Task: estimate the r²SCAN result for trigonal LaCaNaBr6 [P3] (lattice parameters set to NaSrLaBr6 values) (remark: without LO-TO splitting).
Answer: highest zone-center phonon frequency 142 cm-1

Q: What does MACE-MPA-0 (machine-learned potential) give for rhombohedral La2CaSiO6 [R-3]?
A: The formation energy is -3.28 eV/atom.